First-principles data

the sublimation 1/2 Ga2(C4H7O3)2(Me)4(s) → GaC6H13O3(g) (C4H7O3 has SMILES COC(=O)C(C)[O-]), molecular crystal, space group P21, 2 formula units per primitive cell by rev-vdW-DF2 (remark: this method missed its lab check on differences between like compounds; this functional's sublimation energies depend on the pseudopotentials) => electronic energy change on sublimation (no vibrational terms) 115.0 kJ/mol, molar enthalpy of sublimation at T = 298 K 109.0 kJ/mol
cadmium telluride (CdTe), interstitial F atom, in the lowest-energy configuration along its migration path by PBEsol (remark: not checked against measurements) => relaxation volume in charge state -1 with the Fermi level at the valence band maximum -3.0 Å^3, Ω$_{rel}$ for q = -1 with E$_{F}$ at the conduction-band minimum -14.3 Å^3
SiHI$_{2}$* on Co/Si-terminated CoSi(100) precovered with 3.4 CO/nm², simulation cell of 1.17 nm² in the surface plane by rev-vdW-DF2 => minimum adsorbate–surface Si–Co distance 2.23 Å, shortest bond from adsorbate Si to surface Si 2.32 Å, minimum adsorbate–surface H–Co distance 1.53 Å, minimum adsorbate–surface I–Co distance 2.59 Å, longest I-Si bond length in the adsorbate 2.65 Å, Si-H bond length of the adsorbed species 1.83 Å
(OH + H)/Si$_{0.5}$Ge$_{0.5}$(100) (Si–OH and Ge–H on each dimer, alternate sides of the row), C atom (in C4F6; bonded to 2 C and F) of reacted hexafluorobutadiene (inserted into a surface Ge-Si bond), areal coverage of 0.82 per square nanometer by r2SCAN on r2SCAN+rVV10 geometries (remark: one random arrangement of the alloy; other products may be lower) => Bader charge on C in the ground state 0.77 e